Computed values

When Al4 Be6 C11 N4 Si8 in P3m1 is calculated with r2SCAN+rVV10, the volume is 9.4 Å³ per atom. We ran DFT (r2SCAN) on O9 Pa2 Si2 in Pmmn and found that its net moment is 0.00 μB per atom. When Fe6 La1 Pd2 Sb24 Tl1 in R-3 (temperature: 300) is calculated with DFT (r2SCAN), the lattice thermal conductivity along c at 300 K by the Boltzmann equation in r2SCAN is 2.33 W/(m K). When Nb2 O9 V4 in P-3c1 (gap: HSE06, wavelength: 589, thickness: 30) is calculated with an independent-particle absorption spectrum (r2SCAN+U, shifted to HSE06's gap), the theoretical height of the onset of absorption above the band gap is 0.05 eV, the refractive index at 589 nm is 3.58 and the birefringence at 589 nm is 0.759. When Mo1 P4 Si1 in R3m is calculated with DFT (r2SCAN), the volume is 16.8 Å³ per atom. When La4 Nb4 O27 W5 in P-3c1 (wavelength: 633, thickness: 10) is calculated with DFT (r2SCAN), the redness a* is 28, the yellowness b* is 47, the chroma C* is 55, the share of sunlight that a flat surface absorbs is 44 %, the transmittance of daylight through a film 10 nm thick is 88 % and the width of the hyperbolic range of photon energy is 0.00 eV. When H4 Li1 N1 O4 Se1 in Pna21 is calculated with DFT (r2SCAN), the energy of formation is -0.94 eV per atom. When Al2 Be1 C1 Se2 in I-4m2 is calculated with DFT (r2SCAN), the density is 3.87 g/cm³, the energy above competing phases is 52 meV/atom and the cohesive energy is 4.58 eV/atom. When Ag2AlBTe4 in I-4 is calculated with DFT (r2SCAN), the shear modulus is 21 GPa and the Young's modulus is 55 GPa. When TiOF in P4/mmm is calculated with DFT (r2SCAN), the energy of formation is -3.38 eV per atom. We ran hybrid DFT (HSE06) on Cr2 H3 Na1 O10 Zn2 in C2/m and found that its theoretical least direct gap is 3.83 eV. When ReCoB in Pnma (no spin) is calculated with DFT (r2SCAN), the density is 14.48 g/cm³, the cohesive energy is 6.37 eV/atom and the states at Fermi level is 0.62 per eV per atom. When O12 Th1 V4 in Pbcn is calculated with DFT (r2SCAN), the frequency of the strongest infrared line is 814 cm⁻¹, the strength of the strongest infrared line is 7649 km/mol per formula unit, the strength per volume of all the infrared lines is 77.63 km/mol per Å³, the share of the strongest infrared line in the strength of all is 33 % and the highest vibration at Γ, without the longitudinal shift is 1043 cm⁻¹. We ran DFT (r2SCAN) on Ba2MoO5 in Pna21 and found that its density is 6.04 g/cm³, its energy above competing phases is -35 meV/atom and its cohesive energy is 5.81 eV/atom. When Al2 C2 Ca1 in Pnma is calculated with DFT (r2SCAN), the volume is 12.6 Å³ per atom. We ran r2SCAN+U on As1 Cu1 O4 Tl2 in P21/c and found that its net moment is 0.00 μB per atom.